First-principles data

[r2SCAN+rVV10 shifted to the HSE06 gap] Gd₂H₂IBr₃ (P3m1): zero-frequency electronic refractive index = 2.09, high-frequency dielectric constant ε∞ = 4.37, refractive index at 589 nm = 2.15, long-wavelength Δn = 0.055, birefringence at 589 nm = 0.065, Abbe number = 27